First-principles data

MgAgP [#216], neutral magnesium vacancy, cell size N_atoms = 24
functional: PBEsol
calculated HOMO-LUMO gap: 0.000 eV

Pd5Te [C2/m], (010) surface, 7.9 Å film
functional: MS-B86bl
remark: doubtful: it includes the strain energy of another functional's geometry
surface energy: 1.41 J/m²

Ce2In, (11-20) slab, thickness ≈ 8 Å, La substituted for the outermost Ce
functional: PBEsol
calculated E_gap: 0.00 eV

SrCuTeO6 [#149], neutral oxygen vacancy, cell size N_atoms = 27
functional: r2SCAN
density of states within about 0.4 eV of the Fermi energy: 0.156 states/eV per atom
spin polarisation near the Fermi level: 50.63 %
total spin magnetic moment of the cell: 3 μ_B
maximum site-projected spin moment: 1.012 μ_B